DFT results

When Lu6PtCl10 (P-1) is calculated with r2SCAN+rVV10, the calculated density is 6.02 g/cc, the decomposition energy (negative if stable) is 60 meV atom⁻¹ and the E_coh is 4.93 eV/atom.
When Os2Au3GaAl2 (P4/mmm) is calculated with PBEsol, the calculated density is 15.25 g/cc and the density of states at the Fermi level is 0.40 per eV per atom.
We ran r²SCAN on CsGeAs3O6 (R3m) and found that its calculated density is 3.67 g/cc, its decomposition energy (negative if stable) is 75 meV atom⁻¹ and its E_coh is 4.15 eV/atom.
We ran r²SCAN on scandia (R-3c) and found that its calculated density is 3.92 g/cc, its decomposition energy (negative if stable) is 37 meV atom⁻¹ and its E_coh is 7.14 eV/atom. In experiments on Sc2O3 (Ia-3), the cohesive energy is 7.07 eV per atom (heats of formation). In experiments on Sc2O3 (cubic, Ia-3), the density is 3.86 g/cm³ (293 K).
When K2AuBi (Cmcm) is calculated with r2SCAN+rVV10, the calculated density is 5.87 g/cc, the decomposition energy (negative if stable) is -23 meV atom⁻¹ and the E_coh is 2.54 eV/atom.
We ran r²SCAN on lanthanum oxychloride (R-3m) and found that its calculated density is 4.49 g/cc, its decomposition energy (negative if stable) is 108 meV atom⁻¹ and its E_coh is 6.09 eV/atom. Measurements on LaOCl (PbFCl type, P4/nmm) find a density of 5.41 g/cm³ (X-ray density from lattice constants, X-ray diffraction).
We ran r2SCAN+rVV10 on CeTh2O6 (I4/mmm) and found that its calculated density is 9.14 g/cc, its decomposition energy (negative if stable) is 8 meV atom⁻¹ and its E_coh is 7.89 eV/atom.
When InSnCl3 (R-3) is calculated with optB86b-vdW, the calculated density is 3.71 g/cc and the decomposition energy (negative if stable) is 34 meV atom⁻¹.
We ran r²SCAN on MoTc3Al2B4 (Pmm2) and found that its calculated density is 7.41 g/cc, its decomposition energy (negative if stable) is 220 meV atom⁻¹, its E_coh is 5.94 eV/atom and its density of states at the Fermi level is 0.49 per eV per atom.
When PaIrGa2 (Cmcm) is calculated with PBEsol, the calculated density is 13.19 g/cc and the density of states at the Fermi level is 0.39 per eV per atom.
We ran r2SCAN+rVV10 on rubidium arsenide (P63/mmc) and found that its calculated density is 3.30 g/cc, its decomposition energy (negative if stable) is -76 meV atom⁻¹ and its E_coh is 1.81 eV/atom.
When K2SnI6 (I4/m) is calculated with r2SCAN+rVV10, the calculated density is 4.38 g/cc, the decomposition energy (negative if stable) is 12 meV atom⁻¹ and the E_coh is 2.53 eV/atom.